Simulation summary

When a Ga atom (bonded to 5 O at 1.88 to 2.16 Å) in amorphous mixed oxide of indium, gallium and zinc in the atomic proportions 3:2:1 (pristine structure from quench run 1) is calculated with HSE06 on r2SCAN geometries (remark: such values missed their lab check; a learned potential made the glass), the nuclear quadrupole coupling constant C_Q of ⁷¹Ga is -15.2 MHz. We ran HSE06 on r2SCAN geometries on a Ga atom (bonded to 4 O at 1.80 to 1.89 Å) (the higher in coupling of 2 such) in amorphous ternary oxide containing gallium and zinc in a mole ratio of 2 to 1 (pristine structure from quench run 2) (remark: such values missed their lab check; a learned potential made the glass; the sign means little, as η is near 1) and found that its nuclear quadrupole coupling constant C_Q of ⁷¹Ga is -11.6 MHz. When a Ga atom (bonded to 4 O at 1.80 to 1.88 Å) in low-density amorphous InGaZnO<sub>4</sub> (5.53 g/cm³) (pristine structure from quench run 2) is calculated with r2SCAN (remark: such values missed their lab check; a learned potential made the glass), the nuclear quadrupole coupling constant C_Q of ⁷¹Ga is -20.2 MHz and the asymmetry η<sub>Q</sub> of the quadrupole coupling tensor is 0.85. We ran HSE06 on r2SCAN geometries on a Ga atom (bonded to 4 O at 1.86 to 1.91 Å) in amorphous ternary oxide containing indium and gallium in a mole ratio of 1 to 5 (pristine structure from quench run 1) (remark: such values missed their lab check; a learned potential made the glass) and found that its nuclear quadrupole coupling constant C_Q of ⁷¹Ga is 12.7 MHz. We ran r2SCAN on a Ga atom (bonded to 5 O at 1.88 to 2.03 Å) in amorphous mixed oxide of indium, gallium and zinc in the atomic proportions 1:4:1 (pristine structure from quench run 1) (remark: such values missed their lab check; a learned potential made the glass) and found that its nuclear quadrupole coupling constant C_Q of ⁷¹Ga is -13.4 MHz and its asymmetry η<sub>Q</sub> of the quadrupole coupling tensor is 0.64. We ran r2SCAN with semicore states on a Ga atom (bonded to 4 O at 1.81 to 1.91 Å) in amorphous mixed oxide of indium, gallium and zinc in the atomic proportions 1:2:1 (pristine structure from quench run 1) (remark: such values missed their lab check; a learned potential made the glass) and found that its nuclear quadrupole coupling constant C_Q of ⁷¹Ga is 32.3 MHz. When a Ga atom (bonded to 4 O; 3.46 Å from the defect) at an O vacancy holding one H (charge +1; as H on metal; the missing O was bonded to 3 In; nearest metals In at 2.0 Å, In at 2.0 Å, In at 2.2 Å, Ga at 3.5 Å and Zn at 3.7 Å) in amorphous mixed oxide of indium, gallium and zinc in the atomic proportions 3:1:2 is calculated with r2SCAN (remark: such values missed their lab check; a learned potential made the glass), the nuclear quadrupole coupling constant C_Q of ⁷¹Ga is -12.5 MHz and the asymmetry η<sub>Q</sub> of the quadrupole coupling tensor is 0.68. When a Ga atom (bonded to 5 O; 3.61 Å from the defect) at interstitial H (charge -1; as H on metal; nearest metals Ga at 1.7 Å, In at 2.0 Å, Ga at 3.3 Å, In at 3.3 Å and In at 3.4 Å) in amorphous ternary oxide containing indium and gallium in a mole ratio of 1 to 1 is calculated with HSE06 on r2SCAN geometries (remark: such values missed their lab check; a learned potential made the glass; usually not the lowest form at this charge), the nuclear quadrupole coupling constant C_Q of ⁷¹Ga is 21.6 MHz. When a Ga atom (bonded to 5 O; 3.09 Å from the defect) at an O vacancy holding one H (charge -1; as H on metal; the missing O was bonded to 3 Ga; nearest metals Ga at 1.6 Å, Ga at 1.6 Å, Ga at 2.1 Å, Ga at 3.3 Å and Ga at 3.4 Å) in Ga<sub>2</sub>O<sub>3</sub> in the amorphous state is calculated with LAK on r2SCAN geometries (remark: such values missed their lab check; a learned potential made the glass; metals trap two of the electrons, and in HSE06 such forms are almost never as stable as charge +1; the sign means little, as η is near 1), the nuclear quadrupole coupling constant C_Q of ⁷¹Ga is -9.9 MHz. We ran LAK on r2SCAN geometries on a Ga atom (neighbours O at 1.86, 1.86, 1.87 and 1.98 Å; H at 1.81 Å; nearest metal In at 2.97 Å; 1.81 Å from the defect) at interstitial H (charge -1; as H on metal; nearest metals Ga at 1.8 Å, In at 1.9 Å, In at 2.7 Å, Ga at 2.9 Å and Ga at 3.4 Å) in amorphous In-Ga oxide (In:Ga = 1:2) (remark: such values missed their lab check; a learned potential made the glass; usually not the lowest form at this charge) and found that its nuclear quadrupole coupling constant C_Q of ⁷¹Ga is -10.1 MHz and its asymmetry η<sub>Q</sub> of the quadrupole coupling tensor is 0.80. We ran r2SCAN with semicore states on a Ga atom (bonded to 4 O at 1.84 to 1.91 Å) in amorphous In-Ga-Zn oxide (In:Ga:Zn = 4:2:3) (defect-free, quenched sample 2) (remark: such values missed their lab check; a learned potential made the glass) and found that its nuclear quadrupole coupling constant C_Q of ⁷¹Ga is 20.3 MHz. We ran r2SCAN on a Ga atom (bonded to 4 O; 3.84 Å from the defect) at an O vacancy holding one H (charge -1; as H on metal; the missing O was bonded to 2 In, 1 Ga and 1 Zn; nearest metals In at 1.5 Å, In at 1.8 Å, In at 2.6 Å, In at 2.8 Å and Ga at 3.4 Å) in amorphous mixed oxide of indium, gallium and zinc in the atomic proportions 2:3:1 (remark: such values missed their lab check; a learned potential made the glass; metals trap two of the electrons, and in HSE06 such forms are almost never as stable as charge +1) and found that its nuclear quadrupole coupling constant C_Q of ⁷¹Ga is 19.2 MHz and its asymmetry η<sub>Q</sub> of the quadrupole coupling tensor is 0.40.